Calculated properties

CdHg2TeSe2(110) surface in Cmc2_1; r²SCAN+rVV10; surface energy σ: 0.3 J/m2